{"compound": "ordered Mg0.5Hg0.5Se", "space_group": "I-42d", "method": "r²SCAN+rVV10", "calculated energy gap [eV]": 1.21}
{"compound": "Ba7 O48 Sc1 Ta16", "space_group": "P-31m", "method": "r²SCANh", "calculated energy gap [eV]": 1.15}
{"compound": "diopside (calcium magnesium metasilicate)", "system": "(010) face, atoms: as cut", "method": "DFT-r2SCAN", "E_vac − E_VBM (semilocal DFT) [eV]": 7.66, "semilocal EA [eV]": 1.70}
{"compound": "wurtzite silicon carbide", "method": "G0W0 from r²SCAN", "calculated G₀W₀ quasiparticle band gap [eV]": 3.51, "expt.": "band gap 3.2 eV (2H)"}
{"compound": "WSi31", "space_group": "Cm", "method": "DFT-r2SCAN", "ρ_calc [g cm⁻³]": 2.69, "signed distance to the hull of all other phases (positive above) [meV/atom]": 156, "cohesive energy (E_coh) [eV/atom]": 4.65}
{"compound": "barium fluoride (BaF2)", "space_group": "P6_3/mmc", "system": "(10-11) face", "method": "DFT-r2SCAN", "remark": "perhaps lowered by a distortion", "E_surf [J m⁻²]": 0.41, "expt.": "BaF2 (Fm-3m): surface energy 0.28 J/m² (single crystal, solid-vapour)"}
{"compound": "Ge2 Mn1 Se4", "space_group": "R-3m", "method": "r²SCAN+rVV10", "exfoliation energy [meV/Å²]": 21.1, "exfoliation energy E_exf (dispersion term omitted) [meV/Å²]": 5.2}
{"compound": "theta-Fe4Al13", "space_group": "C2/m", "method": "DFT-r2SCAN", "heat of formation [eV/atom]": -0.22}
{"compound": "Ag2HgSiSe2S2", "space_group": "C2", "method": "DFT-r2SCAN", "magnetization M [μB/atom]": 0.00}
{"compound": "VWSe4", "space_group": "P-6m2", "method": "DFT-r2SCAN", "volume [Å^3/atom]": 21.7}
{"compound": "B2 CoGa", "space_group": "Pm-3m", "system": "(110) surface", "method": "DFT-r2SCAN", "r2SCAN-calculated hydrogen adsorption energy ΔE_H [eV]": -0.38, "r2SCAN-calculated oxygen adsorption energy ΔE_O [eV]": 0.06, "hydrogen adsorption energy minus oxygen adsorption energy with the r2SCAN meta-GGA functional [eV]": -0.44}
{"compound": "Nb1 O6 Sc1 Sr2", "space_group": "P2_1/c", "method": "DFT-r2SCAN", "heat of formation [eV/atom]": -3.42}
{"compound": "rock-salt manganese mononitride", "space_group": "Fm-3m", "system": "As in dilute solid solution", "method": "DFT-r2SCAN", "solution energy of As on the N site [eV]": 3.16, "heat of solution of arsenic on the nitrogen sublattice at the solubility limit [eV]": 3.48, "As_N defect relaxation volume ΔV_rel [Å3]": 15.8}
{"compound": "In8 P8 S8 Sn1 Zn7", "space_group": "P1", "system": "(111) face", "method": "DFT-r2SCAN", "E_surf [J m⁻²]": 0.65}
{"compound": "Sr3Al2O6", "space_group": "I4/mmm", "system": "neutral O vacancy", "method": "DFT-r2SCAN", "vacancy-induced change in total magnetic moment [μB]": 0.00}
{"compound": "N4 Sc2 Zr3", "space_group": "R-3m", "system": "spin polarisation off", "method": "DFT-r2SCAN", "heat of formation [eV/atom]": -1.82}
{"compound": "Al1 N3 Sc4", "space_group": "P6_3/mmc", "method": "DFT-r2SCAN", "volume [Å^3/atom]": 13.8}
{"compound": "As1 Sc1 Te1", "space_group": "Pnma", "method": "r²SCAN+rVV10", "ρ_calc [g cm⁻³]": 6.16, "signed distance to the hull of all other phases (positive above) [meV/atom]": 22, "cohesive energy (E_coh) [eV/atom]": 4.38}
{"compound": "ZnIn2SnAs4", "space_group": "I-42m", "method": "r²SCAN+rVV10", "magnetization M [μB/atom]": 0.00}
{"compound": "Ga5 O12 Sc3", "space_group": "Ia-3d", "method": "DFT-r2SCAN", "magnetization M [μB/atom]": 0.00}
{"compound": "Ba2 S8 Sn3", "space_group": "Pc", "system": "(10-2) face", "method": "DFT-r2SCAN", "remark": "perhaps lowered by a distortion", "E_surf [J m⁻²]": 0.27}
{"compound": "Zn7RuO2(O2)7", "space_group": "P1", "method": "DFT-r2SCAN", "magnetization M [μB/atom]": 0.08}
{"compound": "ZnSbO2Cl", "space_group": "P21/m", "method": "r²SCAN+rVV10", "magnetization M [μB/atom]": 0.00}
{"compound": "Si2 Ta3", "space_group": "P4/mbm", "method": "DFT-r2SCAN", "heat of formation [eV/atom]": -0.61}
{"compound": "MnCoAl5", "space_group": "P4/mmm", "method": "r²SCAN, from the Fermi surface", "⟨ħω_p⟩ [eV]": 5.13}
{"compound": "H1 La4 Pd20 Sn12", "space_group": "Pm", "system": "spin polarisation off", "method": "DFT-r2SCAN", "heat of formation [eV/atom]": -0.62}
{"compound": "Cu8 Ga7 O16 Sb1", "space_group": "Cm", "system": "spin polarisation off", "method": "r²SCANh", "heat of formation [eV/atom]": -1.41}
{"compound": "neodymium tritelluride (NdTe3)", "space_group": "Cmcm", "method": "DFT-r2SCAN", "heat of formation [eV/atom]": -1.15}
{"compound": "Mg2 Sc2 Ti1", "space_group": "I4/mmm", "method": "DFT-r2SCAN", "elongation ratio of the Wulff shape": 1, "flatness of the minimum-surface-energy crystal shape": 1.36, "area fraction of the dominant facet family in the Wulff shape [%]": 33, "weighted surface energy of the Wulff shape [J m⁻²]": 1.069, "energy of formation of a 5 nm nanocrystal [eV/atom]": 0.180, "sphericity of the equilibrium crystal shape": 0.91}
{"compound": "Cu1 In5 O8", "space_group": "F-43m", "method": "r²SCAN+rVV10", "ρ_calc [g cm⁻³]": 6.88, "signed distance to the hull of all other phases (positive above) [meV/atom]": 116, "cohesive energy (E_coh) [eV/atom]": 4.51, "density of states at the Fermi level [per eV per atom]": 0.30}
{"compound": "Hg4 Mg7 Pb1 S16 Zn4", "space_group": "I-4", "system": "(001) face", "method": "DFT-r2SCAN", "E_surf [J m⁻²]": 0.60}
{"compound": "B1 C1 Co1 Zr1", "space_group": "P4/nmm", "system": "(001) face, slab: large", "method": "RPBE", "RPBE-calculated oxygen adsorption energy ΔE_O* [eV]": 0.003}